A Se_C center in 4H-silicon carbide (4H polytype, charge +1, spin 1/2, on the hexagonal site of C, about Cs symmetry, nucleus: Si with 4 C at 1.87 to 1.90 Å, 3.14 Å from the atom with the most spin, mean of 2 alike) was studied in r2SCAN on HSE06 geometries, where its atomic spin population (Voronoi partitioning) equals 0.014 electrons. Within hybrid DFT (HSE06), a Zn_Si center in zinc-blende SiGe (an ordered alloy, charge 0, spin 1, about C3v symmetry, nucleus: Ge with 3 Si at 2.37 to 2.40 Å and 1 Zn at 2.46 Å, with the most spin, mean of 3 alike) (remark: probably depends on the cell's size) is found to have an atomic spin population (Voronoi partitioning) of 0.167 electrons, a PAW-sphere s spin population of the atom of 0.009 electrons, an integrated p spin density inside the atomic PAW sphere of 0.098 electrons and a d-orbital spin population in the atom's PAW sphere of 0.003 electrons. Bi_Si-Zn_Si in diamond cubic silicon in Fd-3m (charge 0, spin 1/2, about Cs symmetry, nucleus: Si with 4 Si at 2.35 to 2.36 Å, 3.76 Å from the atom with the most spin) was studied in PBEsol on HSE06 geometries (remark: probably depends on the cell's size), where its atomic spin population (Voronoi partitioning) equals 0.025 electrons. Ca_Hf-Li_i in monoclinic hafnium oxide in P21/c (charge 0, spin 1/2, about C1 symmetry, nucleus: Hf with 7 O at 2.05 to 2.24 Å, 2.12 Å from the atom with the most spin) was studied in r2SCAN on HSE06 geometries (remark: this charge is never the stable one), where its atomic spin population (Voronoi partitioning) equals -0.006 electrons. Within DD-PBE0 on HSE06 geometries, C_O-La_Al in sapphire (alumina) (charge +1, spin 1/2, about C1 symmetry, nucleus: Al with 4 O at 1.75 to 2.14 Å and 1 C at 1.94 Å, 1.94 Å from the atom with the most spin) (remark: this charge is never the stable one) is found to have an atomic spin population (Voronoi partitioning) of 0.032 electrons. Within r2SCAN on HSE06 geometries, Se on O's site in β-Ga2O3 in C2/m (charge +3, spin 1/2, on the O site with 3 Ga at a mean 1.91 Å, about C1 symmetry, nucleus: Ga with 4 O at 1.81 to 1.89 Å, 3.1 Å from the atom with the most spin) (remark: this charge is never the stable one) is found to have an atomic spin population (Voronoi partitioning) of -0.002 electrons. Within hybrid DFT (HSE06), Be on Al's site next to Li on Al's site in wurtzite AlN in P63mc (charge -1, spin 1, about C1 symmetry, nucleus: Al with 4 N at 1.85 to 1.92 Å, 3.09 Å from the atom with the most spin) is found to have an atomic spin population (Voronoi partitioning) of -0.001 electrons, a PAW-sphere s spin population of the atom of -0.003 electrons, an integrated p spin density inside the atomic PAW sphere of -0.005 electrons and a d-orbital spin population in the atom's PAW sphere of 0.004 electrons. Within r2SCAN on HSE06 geometries, Be_C-C_i in cubic diamond (carbon) (charge -1, spin 1/2, about C1 symmetry, nucleus: C with 4 C at 1.49 to 1.56 Å, 2.17 Å from the atom with the most spin) (remark: this charge is never the stable one) is found to have an atomic spin population (Voronoi partitioning) of 0.036 electrons. F on O's site next to Ti on Hf's site in HfZrO4 in Pc (polar orthorhombic phase, Hf and Zr in alternate (001) planes, charge 0, spin 1/2, on the O site with 2 Hf and 1 Zr at a mean 2.11 Å, about C1 symmetry, nucleus: F with 1 Ti at 2.15 Å, 1 Hf at 2.27 Å and 1 Zr at 2.29 Å, part of the defect, 2.15 Å from the atom with the most spin) was studied in r2SCAN on HSE06 geometries, where its atomic spin population (Voronoi partitioning) equals 0.015 electrons. Within DD-PBE0 on HSE06 geometries, Sb_Sn-Zn_Sn in rutile tin dioxide (charge 0, spin 1/2, about Cs symmetry, nucleus: Sn with 6 O at 2.02 to 2.10 Å, 4.8 Å from the atom with the most spin, mean of 2 alike) is found to have an atomic spin population (Voronoi partitioning) of 0.000 electrons. Al_La-Y_La in hexagonal lanthanum oxide (charge +1, spin 1/2, about C1 symmetry, nucleus: La with 7 O at 2.35 to 2.69 Å, 2.6 Å from the atom with the most spin) was studied in DD-PBE0 on HSE06 geometries (remark: a lower, rearranged state exists), where its atomic spin population (Voronoi partitioning) equals -0.005 electrons. Ge_Y-V_O in bixbyite yttrium oxide (charge 0, spin 1/2, on the Y site with 6 O at a mean 2.28 Å, about C1 symmetry, nucleus: Y with 5 O at 2.21 to 2.30 Å, 3.79 Å from the atom with the most spin) was studied in DD-PBE0 on HSE06 geometries (remark: this charge is never the stable one), where its atomic spin population (Voronoi partitioning) equals 0.155 electrons. Mg_Zr-Si_Zr in monoclinic zirconia (charge -1, spin 1/2, about C1 symmetry, nucleus: Si with 4 O at 1.60 to 1.68 Å, part of the defect, 3.28 Å from the atom with the most spin) was studied in PBEsol on HSE06 geometries (remark: this charge is never the stable one), where its atomic spin population (Voronoi partitioning) equals 0.000 electrons. Within PBEsol on HSE06 geometries, a Sc_Si center in sinoite (disilicon dinitride oxide) (charge 0, spin 1/2, about C1 symmetry, nucleus: Sc with 1 O at 1.87 Å and 4 N at 1.98 to 2.86 Å, part of the defect, 2.19 Å from the atom with the most spin) is found to have an atomic spin population (Voronoi partitioning) of -0.009 electrons. A Cr_Ge center in tetragonal germanium dioxide (charge 0, spin 1, about D2h symmetry, nucleus: Cr with 6 O at 1.89 to 1.90 Å, part of the defect and with the most spin) was studied in r2SCAN on HSE06 geometries, where its atomic spin population (Voronoi partitioning) equals 1.973 electrons. Within r2SCAN on HSE06 geometries, Se_P-V_P in zinc-blende indium phosphide (charge +1, spin 1/2, about C1 symmetry, nucleus: P with 4 In at 2.55 to 2.56 Å, 2.56 Å from the atom with the most spin) (remark: this charge is never the stable one) is found to have an atomic spin population (Voronoi partitioning) of 0.055 electrons. Within PBEsol on HSE06 geometries, a Sn_As center in zinc-blende gallium arsenide (charge 0, spin 1/2, about C1 symmetry, nucleus: As with 4 Ga at 2.45 to 2.48 Å, 3.98 Å from the atom with the most spin) (remark: probably depends on the cell's size; sensitive to the k-mesh) is found to have an atomic spin population (Voronoi partitioning) of 0.042 electrons. Within hybrid DFT (HSE06), Hf_In-Zn_Ga in IGZO in P2/m (Ga and Zn ordered in rows, charge +1, spin 1/2, on the In site with 6 O at a mean 2.19 Å, about Cs symmetry, nucleus: Hf with 7 O at 2.08 to 2.33 Å, part of the defect, 6.18 Å from the atom with the most spin) is found to have an atomic spin population (Voronoi partitioning) of 0.000 electrons. Sb on Ge's site next to a vacancy of Ge in diamond-cubic Ge in Fd-3m (at the measured lattice, charge 0, spin 1/2, about Cs symmetry, nucleus: Ge with 4 Ge at 2.45 to 2.46 Å, 4.09 Å from the atom with the most spin, mean of 2 alike) was studied in hybrid DFT (HSE06), where its atomic spin population (Voronoi partitioning) equals 0.037 electrons, its PAW-sphere s spin population of the atom equals 0.004 electrons, its integrated p spin density inside the atomic PAW sphere equals 0.018 electrons and its d-orbital spin population in the atom's PAW sphere equals 0.001 electrons. Within PBEsol on HSE06 geometries, a Ni_B center in c-boron nitride (charge +1, spin 1, about Cs symmetry, nucleus: Ni with 4 N at 1.77 Å, part of the defect and with the most spin) is found to have an atomic spin population (Voronoi partitioning) of 1.027 electrons. Within r2SCAN on HSE06 geometries, Tc on Si's site in α-quartz SiO2 in P3221 (charge 0, spin 1/2, about C2 symmetry, nucleus: Si with 4 O at 1.61 to 1.62 Å, 3.16 Å from the atom with the most spin, mean of 2 alike) (remark: the ground state is unsure) is found to have an atomic spin population (Voronoi partitioning) of 0.006 electrons. Al_Si-Si_Hf in hafnium silicate in I41/amd (charge 0, spin 1/2, about C1 symmetry, nucleus: Si with 6 O at 1.78 to 1.93 Å and 1 Si at 2.62 Å, part of the defect, 1.78 Å from the atom with the most spin) was studied in DD-PBE0 on HSE06 geometries (remark: a lower, rearranged state exists), where its atomic spin population (Voronoi partitioning) equals -0.008 electrons.